Computed values

According to PBEsol, tetragonal KLi2AuO2 [#107] has a calculated smallest direct gap of 3.134 eV.
At the revTPSS level, rhombohedral MgZn3O4 [#160] (remark: doubtful: it includes the strain energy of another functional's geometry) shows a ΔH_f of -1.68 eV/atom.
At the PET-OMat-S (machine-learned potential) level, monoclinic Pd2CoNiO4 [#10] shows a lowest zone-centre optic mode frequency (negative when imaginary) of 111.1 cm-1.
At the PBE level, rhombohedral MgZn6Se7 [#160] ((0001)-plane biaxial strain: -0.8%) shows a volume of 23.8 Å³ per atom.
According to rev-vdW-DF2, hexagonal WReS4 [#187] has a net spin moment of 0.08 μ_B/atom.
According to r²SCAN+rVV10, monoclinic ZrWS4 [#10] (at 0.5 GPa) has a density of states N(E) averaged over approximately E_F ± 0.2 eV of 0.522 states/eV per atom.
At the PET-MAD-S 1.6 (machine-learned potential) level, tetragonal TiWO5 [#107] shows a volume of 17.2 Å³ per atom.
At the PBE0@PBE level, orthorhombic SbSBr [#62] ((100)-plane biaxial strain: -1.2%) shows a calculated bandgap energy of 2.95 eV. In experiments on unstrained SbSBr (Pnma), the band gap is 2.2 eV (single crystal, photoconductivity spectrum).